[EAM (force field)] hexagonal Cu4MgPb [P-6m2], under an applied pressure of 10 GPa: mean atomic volume = 15.4 Å^3/atom